Calculated properties

InGaZnO₄ (amorphous), In atom (bonded to 4 O and 1 H; to 5 O without the defect; 1.91 Å from the defect) at an O vacancy holding one H (charge +1; as H on metal; the missing O was bonded to 1 In, 2 Ga and 1 Zn; nearest metals Zn at 2.0 Å, Ga at 2.2 Å, In at 2.3 Å, Zn at 3.3 Å and Ga at 3.4 Å) / LAK on r²SCAN geometries (remark: such values missed their lab check, which had only other elements; a learned potential made the glass; includes a lasting rearrangement of the glass) / ¹¹⁵In quadrupole coupling C_Q (eQV_zz/h): 131 MHz